## monoclinic HfO2 (P21/c), Sc on Hf's site next to Ta on Hf's site, charge -1, spin 1/2, about C1 symmetry
HSE06 results
total net spin on hafnium atoms: 0.07 electrons
total net spin on oxygen atoms: 0.25 electrons
total net spin on scandium atoms: 0.00 electrons
total net spin on tantalum atoms: 0.68 electrons

## HfZrO$_{4}$ (#7), Hf-site Pt ($\mathrm{Pt_{Hf}}$), polar orthorhombic phase, alternating Hf/Zr (001) layers, charge state -1, S = 1/2, approximately C1 symmetry
HSE06 results
total net spin on hafnium atoms: 0.00 electrons
total net spin on oxygen atoms: 0.33 electrons
total net spin on platinum atoms: 0.66 electrons
total net spin on zirconium atoms: 0.01 electrons